Calculated properties

According to r2SCAN meta-GGA, a neutral Ti vacancy (12-fold site) in Ti2As [P31m] (54-atom cell, As-rich) has a formation energy of -1.02 eV.
According to MS2, a neutral Ge vacancy (site 4 of 4) in Ge2Si [P21] (24-atom cell, Si-rich) (remark: doubtful: it includes the strain energy of another functional's geometry) has a formation energy of 3.00 eV.
According to SevenNet-l3i5 (machine-learned potential), a neutral Nb vacancy (VNb) in Nb₂NiSi₂ [Immm, orthorhombic] (35-atom cell, from the pure elements) has a formation energy of 2.19 eV.
At the SevenNet-0 (machine-learned potential) level, a neutral Pb vacancy (VPb) (site 3 of 3) in Pb₅HgTe₆ [C2/m, monoclinic] (36-atom cell, from the pure elements) (remark: doubtful: the cell's symmetry or starting geometry may have kept it from a lower structure) shows a formation energy of 1.10 eV.
According to HSE06 hybrid DFT, neutral W on the Ta site (WTa) (site 1 of 2) in a sheet of Ta₂WMo₂S₁₀ (30-atom cell, from the pure elements) (remark: doubtful: it includes the strain energy of another functional's geometry) has a formation energy of 0.90 eV.
According to r2SCAN meta-GGA, neutral Co on the Ge site (CoGe) in Co₃Ga₃Ge [R3̄m, rhombohedral] (28-atom cell, from the pure elements) has a formation energy of 0.04 eV.
According to optB86b-vdW, a neutral Ge vacancy (VGe) (site 4 of 4) in Sn₃Ge₄Si₅ [P1, triclinic] (24-atom cell, from the pure elements) (remark: doubtful: it includes the strain energy of another functional's geometry) has a formation energy of 1.18 eV.
According to MS0, a neutral O vacancy (site 2 of 2) in LiRuO3 [C2/m] (30-atom cell, from the pure elements) (remark: doubtful: it includes the strain energy of another functional's geometry) has a formation energy of 2.33 eV.
At the r2SCAN+D4+SOC level, a neutral B interstitial in Ag2Zn3Al2 [C2/m] (28-atom cell, from the pure elements) (remark: doubtful: it includes the strain energy of another functional's geometry) shows a formation energy of 1.49 eV.
At the HSE06 hybrid DFT level, a neutral P vacancy (VP) (site 1 of 2) in B₄P₃Sb [Amm2, orthorhombic] (64-atom cell, from the pure elements) (remark: doubtful: it includes the strain energy of another functional's geometry) shows a formation energy of 2.73 eV.
According to PET-OMAD-S (machine-learned potential), a neutral Mg vacancy (VMg) (next to 3 Hf, 3 Mg and 8 Pt) in Mg₂HfPt₃ [P3̄m1, trigonal] (36-atom cell, from the pure elements) has a formation energy of 2.32 eV.
At the rVV10 level, neutral Ag on the La site (AgLa) (17-fold site) in La₃Ag₅Zn₆ [C2/m, monoclinic] (28-atom cell, from the pure elements) (remark: doubtful: it includes the strain energy of another functional's geometry) shows a formation energy of 1.80 eV.
At the PET-OMAD-S (machine-learned potential) level, a neutral Mg-on-Rh antisite in CaMg8Rh4 [C2/m] (26-atom cell, from the pure elements) shows a formation energy of 1.06 eV.
According to SevenNet-0 (machine-learned potential), a neutral Ta-on-Nb antisite (site 2 of 2) in TaNb2WS8 [R3m] (36-atom cell, from the pure elements) (remark: doubtful: it includes the strain energy of another functional's geometry) has a formation energy of -0.16 eV.
At the HSE06 hybrid DFT level, a neutral Si vacancy (VSi) (site 6 of 6) in Sn₂Ge₂Si₃ [Cm, monoclinic] (42-atom cell, from the pure elements) (remark: doubtful: it includes the strain energy of another functional's geometry) shows a formation energy of 2.18 eV.
According to HSE06 hybrid DFT, a neutral Nb vacancy (VNb) in Nb₂FePtSn₂ [I4̄2d, tetragonal] (24-atom cell, from the pure elements) (remark: doubtful: it includes the strain energy of another functional's geometry) has a formation energy of 0.11 eV.
According to r2SCAN meta-GGA, a neutral Te vacancy (VTe) (site 1 of 3) in SnGeSeTe [P3m1, trigonal] (48-atom cell, from the pure elements) has a formation energy of 2.19 eV.
At the DFT (PBEsol) level, a neutral native Te interstitial (Teᵢ) in Pb₇S₃Se₃Te [P1, triclinic] (28-atom cell, from the pure elements) shows a formation energy of 2.25 eV.
At the TM level, neutral Al on the Ni site (AlNi) in Co₂NiAgAl₄ [Cmmm, orthorhombic] (32-atom cell, from the pure elements) (remark: doubtful: it includes the strain energy of another functional's geometry) shows a formation energy of 1.78 eV.
According to r2SCAN+D3(BJ), neutral Sc on the Zr site (ScZr) in Sc₄ZrCu₅ [P4/mmm, tetragonal] (40-atom cell, from the pure elements) (remark: doubtful: it includes the strain energy of another functional's geometry) has a formation energy of -0.36 eV.
At the HSE06 hybrid DFT level, a neutral Ac vacancy (VAc) in AcOCl [P4/nmm, tetragonal] (24-atom cell, from the pure elements) (remark: doubtful: it includes the strain energy of another functional's geometry) shows a formation energy of 14.27 eV.
According to DFT (PBEsol), a neutral Si vacancy (VSi) in Zr₂WSi₂ [P4/mbm, tetragonal] (30-atom cell, from the pure elements) has a formation energy of 3.67 eV.
At the r2SCAN meta-GGA level, a neutral Mn vacancy in MnRh5 [P4/mmm] (48-atom cell, Mn-rich) shows a formation energy of 2.78 eV.
At the PET-OMat-S (machine-learned potential) level, a neutral Mn vacancy (VMn) (next to 8 Al and 4 Mn) in Mn₄GaAl₃ [Pmmm, orthorhombic] (32-atom cell, from the pure elements) shows a formation energy of 1.59 eV.
According to DFT-LDA, a neutral Sc vacancy (VSc) (4-fold site) in Sc₅Si₂Sb [Fmmm, orthorhombic] (32-atom cell, from the pure elements) (remark: doubtful: it includes the strain energy of another functional's geometry) has a formation energy of 1.98 eV.
At the MACE-MPA-0 (machine-learned potential) level, a neutral Si vacancy (site 5 of 5) in Ge6Si5C3 [Cm] (28-atom cell, from the pure elements) (remark: doubtful: it relaxed to a cell whose proportions differ from the given one's by over 8%) shows a formation energy of 0.90 eV.
According to r2SCAN+rVV10, a neutral Se vacancy (VSe) in Y₈As₄PSe₃ [R3̄m, rhombohedral] (32-atom cell, from the pure elements) has a formation energy of 4.84 eV.
According to PET-MAD-S 1.6 (machine-learned potential), neutral Tl on the Fr site (TlFr) in Fr₂NaTlCl₆ [Fm3̄m, cubic] (40-atom cell, from the pure elements) has a formation energy of 2.67 eV.
According to SevenNet-0 (machine-learned potential), a neutral Pd vacancy (VPd) (site 2 of 3) in Pd₂O₃ [Cmmm, orthorhombic] (30-atom cell, Pd-rich) has a formation energy of 1.52 eV.
At the r2SCAN meta-GGA level, a neutral Pt vacancy (VPt) (site 1 of 4) in Ta₂Pt₉Ag [P4/mmm, tetragonal] (24-atom cell, from the pure elements) shows a formation energy of 1.42 eV.
At the r2SCAN+D3(BJ)-ATM level, a neutral As vacancy (site 3 of 3) in Al7P2As3Sb2 [R3m] (56-atom cell, from the pure elements) shows a formation energy of 4.50 eV.
According to r2SCAN meta-GGA, neutral Hg on the Zn site (HgZn) in Cd₂HgZnS₄ [Pmm2, orthorhombic] (32-atom cell, from the pure elements) has a formation energy of 1.50 eV.